First-principles data

ωB97M-V//ωB97X-D3(BJ) gives the gas-phase reaction Hf(CH3O)3(NH2) + NH3 → Hf(CH3O)2(NH2)2 + CH3OH a κ_Eckart (highest TS, 100 °C) of 1, a κ_Eckart (highest TS, 200 °C) of 1, a κ_Eckart (highest TS, 300 °C) of 1 and a κ_Eckart (highest TS, 400 °C) of 1.
ωB97M-V//ωB97X-D3(BJ) predicts that the gas-phase reaction Hf(CH3O)(OH)3 + H2O → Hf(OH)4 + CH3OH has a κ_Eckart (highest TS, 100 °C) of 1, a κ_Eckart (highest TS, 200 °C) of 1, a κ_Eckart (highest TS, 300 °C) of 1 and a κ_Eckart (highest TS, 400 °C) of 1.
ωB97M-V//ωB97X-D3(BJ) gives gas-phase HBr activation by Pt(CH3)2(CO)2 through oxidative addition to yield PtH(CH3)2Br(CO)2 a κ_Eckart (highest TS, 100 °C) of 1.2, a κ_Eckart (highest TS, 200 °C) of 1.1, a κ_Eckart (highest TS, 300 °C) of 1.1 and a κ_Eckart (highest TS, 400 °C) of 1.1.
ωB97M-V//ωB97X-D3(BJ) predicts that the gas-phase reaction SiCl2(OCH3)2 + CH3OH → SiCl(OCH3)3 + HCl has a κ_Eckart (highest TS, 100 °C) of 1, a κ_Eckart (highest TS, 200 °C) of 1, a κ_Eckart (highest TS, 300 °C) of 1 and a κ_Eckart (highest TS, 400 °C) of 1.
ωB97M-V//ωB97X-D3(BJ) predicts that the gas-phase silylation Ru(C2H5)Cp(CO)2 + SiH2Cl2 → Ru(SiHCl2)Cp(CO)2 + C2H6 has a κ_Eckart (highest TS, 100 °C) of 1, a κ_Eckart (highest TS, 200 °C) of 1, a κ_Eckart (highest TS, 300 °C) of 1 and a κ_Eckart (highest TS, 400 °C) of 1.
ωB97M-V//ωB97X-D3(BJ) gives the vapor-phase conversion of RhH(CO)3 and N2O to RhH(O)(CO)3 and N2 via oxygen transfer a κ_Eckart (highest TS, 100 °C) of 1.3, a κ_Eckart (highest TS, 200 °C) of 1.2, a κ_Eckart (highest TS, 300 °C) of 1.1 and a κ_Eckart (highest TS, 400 °C) of 1.1.